Simulation summary

r2SCAN+rVV10 run on MeOH adsorbed on bare monoclinic ZrO2(001), molecularly adsorbed at 0.93 per nm² (remark: the surface is metastable, as it has a lower form; at best metastable, as a reacted form is lower in r2SCAN+rVV10) finished: adsorbate net charge from Bader analysis = 0.02 e, vacuum level shift upon adsorption = -0.69 eV
DFT-r2SCAN run on non-crystalline In–Ga–Zn oxide with [In]:[Ga]:[Zn] = 5:1:3, O atom (bonded to 1 In, 1 Ga and 2 Zn; 3.50 Å from the defect) at interstitial H (charge -1; as H on metal; nearest metals In at 1.8 Å, In at 1.9 Å, Zn at 2.8 Å, Ga at 2.9 Å and Zn at 3.2 Å) (remark: not checked against measurements; a learned potential made the glass; usually not the lowest form at this charge; without the cell's charged background, about 0.2 eV higher per unit of positive charge; with the core hole its sign may differ) finished: O 1s BE shift (initial state only) vs. mean O BE of the defect-free film = -0.20 eV, defect-induced initial-state shift in the O 1s binding energy of the same atom = -0.01 eV
rev-vdW-DF2 run on reaction Ru(C2H5)Cp(CO)2* → Ru(cyclo[CCHCHCHCH])(C2H5)(CO)2* + H* on Ru(0001) precovered with 7.5 CO per nm², slab cell with a surface area of 1.59 nm² (remark: this method missed its lab check on clean surfaces' barriers) finished: energy barrier for the surface reaction from the adsorbed initial state = 0.50 eV, transition-state energy referenced to the vapor-phase reactant = -1.99 eV, ΔΔE_TS (covered − clean, each vs. gas phase) = 0.63 eV
DFT-r2SCAN run on a-InGaZnO4 at a low density of 5.24 g/cm³, Ga atom (bonded to 5 O; to 4 O without the defect; 3.21 Å from the defect) at an O vacancy (charge +2; the missing O was bonded to 1 In and 2 Ga; nearest metals Ga at 2.0 Å, In at 2.6 Å, Zn at 2.8 Å, Ga at 2.8 Å and Ga at 3.2 Å) (remark: not checked against measurements; a learned potential made the glass; includes a lasting rearrangement of the glass; without the cell's charged background, about 0.2 eV higher per unit of positive charge; with the core hole its sign may differ) finished: Ga 1s BE shift (initial state only) vs. mean Ga BE of the defect-free film = -0.14 eV, defect-induced initial-state shift in the Ga 1s binding energy of the same atom = -0.01 eV